Calculated properties

Compound	Space group	System	Theory	Shear modulus [GPa]	Young's modulus [GPa]
La4Ru	I41/amd	-	r²SCAN	16	40
LiNi3O4	C2/m	-	r2SCAN+U	96	244
Ti2GeN	P63/mmc	-	r²SCAN	93	239
Cu3Co3Te2O12	R-3	-	r2SCAN+U	70	183
TiVP	Pnma	-	r²SCAN	126	311
ZrTiSb	I4/mmm	NM calculation	r²SCAN	51.2	135
Mg2Ir12Si7	P-6	-	r²SCAN	80	217
CaSnSe2	R-3m	-	r2SCAN+rVV10	32	79
Zr6CoAl2	P-62m	-	PBEsol	55	142
LiGe3SbTe5	R3m	-	r²SCAN	14	38
BaAl2Te2Se2	Cccm	-	r²SCAN	14	35
BiCu3O6	Cmmm	-	r²SCAN	61	163